Calculated properties

With HSE06, we obtain for Ca6Ge2O (Fm-3m) an electronic permittivity of 13.9, a refractive index of 3.73, a birefringence of 0.000, a reflectance below the gap of 0.333 and an electronic polarisability of 42.4 Å³ per formula unit.